First-principles data

| compound | space group | functional | min ω_opt(Γ) (r2SCAN, < 0 if imaginary) [cm-1] | largest vibrational wavenumber at the Brillouin-zone centre (r2SCAN, LO shift omitted) [cm-1] | lowest phonon frequency at cell-doubling wave vectors from r2SCAN (negative values denote imaginary modes) [cm-1] | wavenumber of the largest imaginary mode at the r²SCAN level (written as negative, 0 if absent) [cm-1] | maximum phonon frequency (r2SCAN) [cm-1] | average phonon frequency ⟨ω⟩ calculated with r2SCAN [cm-1] |
|---|---|---|---|---|---|---|---|---|
| Fe7Ni2 | P-3m1 | r2SCAN, harmonic | 140 | 290 | 70 | 0 | 311 | 217 |
| YCl | R3̄m | r2SCAN+rVV10, harmonic | 69 | 275 | 19 | 0 | 275 | 152 |